Computed values

[HISS] monoclinic AlPO₄ in No. 4, -1.2% biaxial strain in the (001) plane: computed Eg = 8.40 eV [experiment: unstrained AlPO4 (phase not stated): optical gap 8.1 eV]
[PBEsol] NiAs-type ScTe in No. 194, +2% uniaxial strain along [1-100] (remark: without LO-TO splitting): highest phonon wavenumber at q = 0 (without LO–TO splitting) = 226 cm^-1
[HSE06] monoclinic Ca₂O₅I in No. 5: near-Fermi-level density of states (DOS, window half-width ≈ 0.2 eV) = 0.303 states/eV per atom
[v2-sregTM] trigonal TaNb₂SiC₄ in No. 156, at 4.5 GPa: computed Eg = 0.00 eV